Calculated properties

1. rock salt Al0.67Sc0.33N with Ga on 25% of the cation sites, stress-free, one quasi-random Al20Sc16Ga12N48 cell: DFT-PBEsol (remark: the same calculation in r2SCAN+rVV10 missed its lab check) energy relative to the wurtzite phase 151.2 meV per formula unit
2. zinc blende AlN with Sc on 25% of the cation sites, stress-free, one quasi-random Al36Sc12N48 cell: DFT-PBEsol (remark: not checked against measurements) energy relative to the wurtzite phase 64.6 meV per formula unit
3. B1-phase AlN with Ca occupying 4.17% and Zr occupying 4.17% of cation sites, no applied stress, one SQS realization with cell contents Al44Ca2Zr2N48: r2SCAN+rVV10 (remark: this method missed its lab check) energy relative to the wurtzite phase 299.5 meV per formula unit
4. layered hexagonal (held flat) AlN with Y on 25% of the cation sites, stress-free, one quasi-random Al36Y12N48 cell: DFT-r2SCAN (remark: not checked against measurements) energy relative to the wurtzite phase 241.9 meV per formula unit
5. zinc blende Al0.67Sc0.33N with Mg on 8.33% of the cation sites and Hf on 8.33% of the cation sites, stress-free, one quasi-random Al24Sc16Hf4Mg4N48 cell: r2SCAN+rVV10 (remark: not checked against measurements) energy relative to the wurtzite phase 138.5 meV per formula unit
6. B1-phase AlN with Mg occupying 12.5% and Mo occupying 4.17% of cation sites, no applied stress, one SQS realization with cell contents Al40Mg6Mo2N48: HSE06 on r2SCAN+rVV10 geometries (remark: the same calculation in r2SCAN+rVV10 missed its lab check) energy relative to the wurtzite phase 187.4 meV per formula unit
7. cubic rocksalt (B1) Al0.83Sc0.17N with 33.3% gallium substitution on the cation sublattice, no applied stress, one SQS realization with cell contents Al24Ga16Sc8N48: HSE06 on r2SCAN+rVV10 geometries (remark: the same calculation in r2SCAN+rVV10 missed its lab check) energy relative to the wurtzite phase 409.5 meV per formula unit
8. lutetium-doped zinc blende Ga0.75Sc0.25N, 12.5 at.% on the cation sublattice, no applied stress, one SQS realization with cell contents Ga30Sc12Lu6N48: DFT (LDA) (remark: not checked against measurements) energy relative to the wurtzite phase 67.5 meV per formula unit